With HSE06, we obtain for YAgSe2 (space group P3m1) a calculated least direct gap of 2.66 eV, a calculated band gap with spin-orbit coupling of 2.47 eV and a calculated least direct gap with spin-orbit coupling of 2.54 eV.
With HSE06, we obtain for LiSb₃O₄I₂ (space group Amm2) a calculated least direct gap of 2.74 eV, a calculated band gap with spin-orbit coupling of 1.90 eV and a calculated least direct gap with spin-orbit coupling of 2.31 eV.
With HSE06, we obtain for Ca2Co2B2P4O16(OH)2·4H2O (space group P-1) a calculated least direct gap of 5.02 eV.
Calculations on LaBiOSe₂ (space group P4/nmm) with HSE06 yield a calculated least direct gap of 1.02 eV, a calculated band gap with spin-orbit coupling of 0.44 eV and a calculated least direct gap with spin-orbit coupling of 0.44 eV.
Calculations on scheelite ZrGeO₄ with GW (G₀W₀@r²SCAN) yield a calculated least direct gap of 6.48 eV, a quasiparticle weight at valence top of 0.78, a quasiparticle weight at conduction bottom of 0.82, a calculated band gap with spin-orbit coupling of 6.33 eV and a calculated least direct gap with spin-orbit coupling of 6.48 eV.
Calculations on Rb₄OI₂ (space group I4/mmm) with HSE06 yield a calculated least direct gap of 2.02 eV, a calculated band gap with spin-orbit coupling of 2.01 eV and a calculated least direct gap with spin-orbit coupling of 2.01 eV.
Calculations on SrBi₂ZrO₆ (space group R3) with HSE06 yield a calculated least direct gap of 4.29 eV, a calculated band gap with spin-orbit coupling of 3.53 eV and a calculated least direct gap with spin-orbit coupling of 3.55 eV.
Calculations on Bi₄V₂O₁₁ (space group Cm) with HSE06 yield a calculated least direct gap of 3.77 eV, a calculated band gap with spin-orbit coupling of 3.41 eV and a calculated least direct gap with spin-orbit coupling of 3.52 eV.
With HSE06, we obtain for C7H4Cl4FGaO (space group P21/m) a calculated least direct gap of 3.78 eV and a calculated band gap with spin-orbit coupling of 3.72 eV.
With HSE06, we obtain for Cs₂Sn₂Ge₂O₇ (space group P3̄m1) a calculated least direct gap of 4.12 eV, a calculated band gap with spin-orbit coupling of 3.68 eV and a calculated least direct gap with spin-orbit coupling of 4.11 eV.
Calculations on MnMo₂F₁₂ (space group P1̄) with r²SCAN+U+rVV10 yield a calculated least direct gap of 1.74 eV.
Calculations on NiB₂S₄O₁₆ (space group C2/c) with HSE06 yield a calculated least direct gap of 5.71 eV.